At the HSE06 level, a substitutional vanadium impurity at the Hf site in monoclinic HfO2 (charge -2, spin 3/2, about C1 symmetry, nucleus: O with 2 Hf at 1.96 to 2.06 Å and 1 V at 2.04 Å, 2.04 Å from the atom with the most spin) shows a smallest-magnitude principal value of the ¹⁷O hyperfine tensor of 1.87 MHz, an intermediate-magnitude principal value of the ¹⁷O hyperfine tensor of 3.46 MHz, a principal component of A(¹⁷O) with the largest absolute value of 4.21 MHz and a core contribution to the ¹⁷O Fermi contact term of -0.02 MHz.
At the r²SCAN+rVV10 level, the reaction O-Co(EtCp)* + H2O → O-Co(OH)* + EtCpH (co-reactant's ligand exchange; following O-H* + Co(EtCp)2 → O-Co(EtCp)* + EtCpH; the grafted Co is bonded to one O and one OH of the surface) on SiO2(101) surface (α-cristobalite) bearing 4.9 OH/nm² as single silanols (periodic surface cell, 1.63 nm²) (remark: its electronic state is in doubt) shows a zero-point correction to Ea from the adsorbed state of -0.19 eV and a zero-point energy correction to the adsorption energy before reaction of 0.15 eV.